Simulation summary

La3Pd20Ge6 (space group Fm-3m) was studied in r2SCAN, where its mean Bader basin volume (La) equals 19.6 Å³, its mean Bader basin volume (Pd) equals 17.9 Å³ and its mean Bader basin volume (Ge) equals 12.5 Å³.

ZrFe$_{3}$ (space group R$\bar{3}$m) was studied in r2SCAN, where its mean Bader basin volume (Zr) equals 14.5 Å³ and its mean Bader basin volume (Fe) equals 14.2 Å³.

ZnMnTa$_{2}$O$_{8}$ (space group C2) was studied in r2SCAN+U, where its mean Bader basin volume (Zn) equals 9.4 Å³, its mean Bader basin volume (Mn) equals 6.7 Å³, its mean Bader basin volume (Ta) equals 9.3 Å³ and its mean Bader basin volume (O) equals 12.0 Å³.

Within r2SCAN+rVV10, GeTaTe6 (space group C2/m) is found to have a mean Bader basin volume (Ge) of 18.3 Å³, a mean Bader basin volume (Ta) of 15.1 Å³ and a mean Bader basin volume (Te) of 33.4 Å³.

TiTaP$_{2}$ (space group P$\bar{3}$m1) was studied in r2SCAN, where its mean Bader basin volume (Ti) equals 9.7 Å³, its mean Bader basin volume (Ta) equals 13.4 Å³ and its mean Bader basin volume (P) equals 19.9 Å³.

VMo$_{2}$Si (space group Ama2) was studied in r2SCAN, where its mean Bader basin volume (V) equals 10.1 Å³, its mean Bader basin volume (Mo) equals 15.2 Å³ and its mean Bader basin volume (Si) equals 15.2 Å³.

Within r2SCAN, Gd2MoO3(SeO3)3 (space group P-1) is found to have a mean Bader basin volume (Gd) of 14.2 Å³, a mean Bader basin volume (Mo) of 9.2 Å³, a mean Bader basin volume (Se) of 13.5 Å³ and a mean Bader basin volume (O) of 13.8 Å³.

KLiNpBr$_{6}$ (space group P$\bar{3}$1c) was studied in r2SCAN+U, where its mean Bader basin volume (K) equals 23.0 Å³, its mean Bader basin volume (Li) equals 4.0 Å³, its mean Bader basin volume (Np) equals 19.6 Å³ and its mean Bader basin volume (Br) equals 42.9 Å³.

La2YAg2Al7 (space group R-3m) was studied in r2SCAN, where its mean Bader basin volume (La) equals 23.1 Å³, its mean Bader basin volume (Y) equals 17.8 Å³, its mean Bader basin volume (Ag) equals 25.6 Å³ and its mean Bader basin volume (Al) equals 18.8 Å³.

Within r2SCAN, BeP$_{2}$O$_{6}$ (space group C222$_{1}$) is found to have a mean Bader basin volume (Be) of 1.3 Å³, a mean Bader basin volume (P) of 2.8 Å³ and a mean Bader basin volume (O) of 17.1 Å³.

Within r2SCAN+rVV10, LaBiS (space group I4/mmm) is found to have a mean Bader basin volume (La) of 22.3 Å³, a mean Bader basin volume (Bi) of 31.6 Å³ and a mean Bader basin volume (S) of 29.5 Å³.

RbYCdCl$_{6}$ (space group P$\bar{3}$1c) was studied in r2SCAN+rVV10, where its mean Bader basin volume (Rb) equals 29.1 Å³, its mean Bader basin volume (Y) equals 14.0 Å³, its mean Bader basin volume (Cd) equals 15.9 Å³ and its mean Bader basin volume (Cl) equals 35.0 Å³.

Within r2SCAN, Sc$_{8}$As$_{3}$PTe$_{4}$ (space group R$\bar{3}$m) is found to have a mean Bader basin volume (Sc) of 11.7 Å³, a mean Bader basin volume (As) of 31.0 Å³, a mean Bader basin volume (P) of 29.5 Å³ and a mean Bader basin volume (Te) of 36.7 Å³.

CaSi$_{6}$N$_{8}$ (space group Imm2) was studied in r2SCAN, where its mean Bader basin volume (Ca) equals 14.9 Å³, its mean Bader basin volume (Si) equals 4.4 Å³ and its mean Bader basin volume (N) equals 16.8 Å³.

Ce$_{3}$CuSiS$_{7}$ (space group P6$_{3}$) was studied in r2SCAN, where its mean Bader basin volume (Ce) equals 20.0 Å³, its mean Bader basin volume (Cu) equals 13.0 Å³, its mean Bader basin volume (Si) equals 5.4 Å³ and its mean Bader basin volume (S) equals 26.6 Å³.

La3AlSn2 (space group Pnma) was studied in r2SCAN, where its mean Bader basin volume (La) equals 27.8 Å³, its mean Bader basin volume (Al) equals 22.0 Å³ and its mean Bader basin volume (Sn) equals 41.3 Å³.

Within r2SCAN+rVV10, Ba$_{5}$AlI$_{5}$ (space group C2/m) is found to have a mean Bader basin volume (Ba) of 32.3 Å³, a mean Bader basin volume (Al) of 61.9 Å³ and a mean Bader basin volume (I) of 57.4 Å³.

Ca$_{2}$GeS$_{4}$ (space group Ama2) was studied in r2SCAN, where its mean Bader basin volume (Ca) equals 14.1 Å³, its mean Bader basin volume (Ge) equals 12.2 Å³ and its mean Bader basin volume (S) equals 30.6 Å³.

Within r2SCAN+U, Rb$_{3}$Cu$_{2}$InF$_{9}$ (space group C2/m) is found to have a mean Bader basin volume (Rb) of 23.0 Å³, a mean Bader basin volume (Cu) of 10.3 Å³, a mean Bader basin volume (In) of 10.9 Å³ and a mean Bader basin volume (F) of 14.0 Å³.

BaPt$_{2}$O$_{4}$ (space group I4$_{1}$/a) was studied in r2SCAN, where its mean Bader basin volume (Ba) equals 22.9 Å³, its mean Bader basin volume (Pt) equals 16.5 Å³ and its mean Bader basin volume (O) equals 11.9 Å³.

C$_{6}$H$_{4}$ClIO$_{2}$S (space group P2$_{1}$/c) was studied in r2SCAN+rVV10, where its mean Bader basin volume (C) equals 11.1 Å³, its mean Bader basin volume (H) equals 6.5 Å³, its mean Bader basin volume (O) equals 17.8 Å³, its mean Bader basin volume (S) equals 6.8 Å³, its mean Bader basin volume (I) equals 42.2 Å³ and its mean Bader basin volume (Cl) equals 28.7 Å³.

Within r2SCAN, Ba$_{3}$SiO$_{5}$ (space group P$\bar{4}$3m) is found to have a mean Bader basin volume (Ba) of 25.3 Å³, a mean Bader basin volume (Si) of 2.9 Å³ and a mean Bader basin volume (O) of 17.3 Å³.

Within r2SCAN, Pd$_{2}$AuBi$_{2}$ (space group C2/m) is found to have a mean Bader basin volume (Pd) of 18.4 Å³, a mean Bader basin volume (Au) of 23.1 Å³ and a mean Bader basin volume (Bi) of 23.9 Å³.

HfRh$_{5}$Si (space group P4/mmm) was studied in r2SCAN, where its mean Bader basin volume (Hf) equals 11.8 Å³, its mean Bader basin volume (Rh) equals 16.5 Å³ and its mean Bader basin volume (Si) equals 9.2 Å³.